According to r2SCAN+rVV10 with HSE06 band edges + a hydrogenic model with r2SCAN's band mass, Sn on Al's site in In3AlAs4 [P-43m] (an ordered alloy) (remark: spin-orbit coupling matters here, and is left out; this method missed its lab check) has a trap level E_t − E_v (0/+) of 1.03 eV and a trap depth E_c − E_t (0/+) of 0.00 eV.